Simulation summary

YbGa₂ [P6/mmm, No. 191]
functional: r²SCAN
calculated band gap Eg: 0.00 eV

Zr₉Mo₄Si [P6₃/mmc, No. 194]
functional: r²SCAN
spectral width of the hyperbolic regime: 0.00 eV
average interband ε₂ between 800 and 2500 nm: 51

Ba₄ZnGa [P4/mmm, No. 123]
functional: r2SCAN+rVV10
log-log slope of magnetic moment versus volume: 1.62
K: 15.5 GPa

Tb₂Ni₂Al [Immm, No. 71]
functional: r²SCAN
optical absorption per unit volume of a small spherical particle in water between 400 and 700 nm: 18 μm²/μm³
optical absorption per unit volume of a small spherical particle in water between 700 and 1350 nm: 5.2 μm²/μm³

Y₅TiP₆ [C2/m, No. 12]
functional: r²SCAN
Y 4d orbital occupancy per atom: 2.0
Ti 3d orbital occupancy per atom: 2.7
centre of gravity of the occupied Ti 3d states with respect to the Fermi energy: -2.68 eV
P 3p orbital occupancy per atom: 4.0
centre of gravity of the occupied P 3p states with respect to the Fermi energy: -2.84 eV

V₄Rh₂Pt₃ [C2/m, No. 12]
functional: r²SCAN
N(EF): 0.76 per eV per atom

CaNb₄O₈ [Cm, No. 8]
functional: r²SCAN
mean atoms-in-molecules (AIM) charge on Ca: 1.61 e
mean atoms-in-molecules (AIM) charge on Nb: 2.13 e
mean atoms-in-molecules (AIM) charge on O: -1.26 e

C₆H₁₀CdCl₄N₂ [P2₁/c, No. 14]
functional: r2SCAN+rVV10
conduction-band effective mass: 1.10 m0

LaPuCl6 [P-6]
functional: r2SCAN+rVV10 shifted to the HSE06 gap
photon energy hν at the 1 per micron onset of direct absorption: 3.43 eV
calculated offset of the absorption onset above the band gap: 0.14 eV
photon energy hν at the 10 per micron onset of direct absorption: 6.96 eV
optical absorption coefficient for vertical transitions at a wavelength of 589 nm: 0.00 per μm
ideal solar cell efficiency for a 0.5 μm thick absorber with direct absorption only: 1.0 %

BaCdSbCl [P4/nmm, No. 129]
functional: r2SCAN+rVV10
average volume per atom: 29.8 Å³ per atom

La₃ZrN₄ [Cmmm, No. 65]
functional: r²SCAN
R(450 nm): 24 %
R(550 nm): 22 %
R(633 nm): 18 %
R(650 nm): 18 %

La2MgIr2Al [Ibam]
functional: r²SCAN
interband imaginary permittivity ε″ at 3 eV: 15
interband imaginary permittivity ε″ at 5 eV: 8.5